We ran r²SCAN on monoclinic Tc4N (1 0 -1) (No. 12) and found that its work function φ is 4.85 eV.
When cubic MgHf3N (1 1 0) (No. 221) is calculated with r²SCAN, the work function φ is 3.58 eV.
When tetragonal ZrReSi (0 0 1) (No. 129) is calculated with r²SCAN, the work function φ is 3.21 eV.
We ran r²SCAN on hexagonal Ta2CoB3 (20-21) (No. 191) (spin polarisation off) and found that its work function φ is 4.62 eV.
We ran r²SCAN on the (111) surface of MgZr3N (Pm-3m) and found that its work function φ is 4.23 eV.
When tetragonal Ta4Ga2N (1 0 3) (No. 123) is calculated with r²SCAN, the work function φ is 4.69 eV.
When tetragonal HfNi4Be2Si2 (1 0 3) (No. 123) (spin polarisation off) is calculated with r²SCAN, the work function φ is 4.59 eV.
When tetragonal Mg2Pd5P2 (0 0 1) (No. 123) is calculated with PBEsol, the work function φ is 3.66 eV.
When cubic Hf3ZnN (1 1 1) (No. 221) is calculated with r²SCAN, the work function φ is 4.45 eV.
When tetragonal HfNi2Si2 (1 0 3) (No. 139) (spin polarisation off) is calculated with PBEsol, the work function φ is 4.54 eV.
When orthorhombic HoNi4Al (1 3 1) (No. 65) (spin polarisation off) is calculated with r²SCAN, the work function φ is 4.19 eV.
We ran r²SCAN on the (210) surface of Mn2Ga5 (P4/mbm) and found that its work function φ is 4.40 eV.
We ran r²SCAN on orthorhombic TmNi2RuBe2 (2 0 1) (No. 65) (spin polarisation off) and found that its work function φ is 4.04 eV.
When the (100) surface of T2-Ta5SiB2 (I4/mcm) is calculated with r²SCAN, the work function φ is 3.64 eV.
When orthorhombic TiRu6Si5 (1 0 0) (No. 65) is calculated with r²SCAN, the work function φ is 4.82 eV.
When monoclinic TaW4 (1 1 -2) (No. 12) is calculated with r²SCAN, the work function φ is 4.79 eV.
We ran r²SCAN on orthorhombic ErReB4 (2 1 1) (No. 55) and found that its work function φ is 4.23 eV.
We ran r²SCAN on orthorhombic Zr3P (0 1 1) (No. 63) and found that its work function φ is 3.92 eV.
We ran r²SCAN on hexagonal Ti2GaN (10-12) (No. 194) and found that its work function φ is 3.56 eV.
We ran r²SCAN on orthorhombic CoNi (1 0 0) (No. 51) and found that its work function φ is 5.02 eV.
When tetragonal ErCo2B2 (1 0 3) (No. 139) (spin polarisation off) is calculated with r²SCAN, the work function φ is 3.97 eV.
When the (10-10) surface of Hf6RuSb2 (P-62m) is calculated with r²SCAN, the work function φ is 3.93 eV.
We ran r²SCAN on triclinic NbW9 (1 -2 0) (No. 2) and found that its work function φ is 4.77 eV.
When hexagonal ErIr3B2 (30-31) (No. 191) is calculated with r²SCAN, the work function φ is 4.44 eV.